DFT results

Formula & Symmetry & Theory & Electron density-of-states effective mass [m0] & Electron effective mass in the lightest direction [m0] & Electron effective mass in the heaviest direction [m0] & Energy of the next band above the CBM at the same k-point, relative to the CBM [eV] & DOS effective mass m$_d$* for holes [m0] & Smallest principal effective mass of holes [m0] \\
\hline
Mn$_2$Ga$_2$S$_5$ & P$\bar{3}$m1 & r²SCAN & 0.28 & 0.22 & 0.56 & 0.37 & 1.82 & 0.70 \\
Hg$_4$B$_6$O$_{13}$ & I$\bar{4}$3m & r²SCAN & 0.52 & 0.55 & 0.55 & 3.22 & 28.68 & 13.34 \\
NaBiS2 & I41/amd & r2SCAN+rVV10 & 1.75 & 0.12 & 2.14 & 0.15 & 0.65 & 0.11 \\
Ca$_2$NbN$_3$ & P$\bar{1}$ & r²SCAN & 0.57 & 0.29 & 0.86 & 1.43 & 1.34 & 0.69 \\
BaAg$_2$GeS$_4$ & I$\bar{4}$2m & r2SCAN+rVV10 & 0.24 & 0.21 & 0.34 & 2.03 & 0.57 & 0.47 \\
NaZnP & Pnma & r²SCAN & 1.33 & 0.33 & 1.17 & 0.00 & 1.33 & 0.63 \\
hexagonal Cd(OH)$_2$ & - & r2SCAN+rVV10 & 0.34 & 0.30 & 0.46 & 4.52 & 4.51 & 1.01 \\
orthorhombic perovskite SrSnO$_3$ & Pnma & r²SCAN & 0.36 & 0.33 & 0.40 & 3.16 & 3.74 & 1.92 \\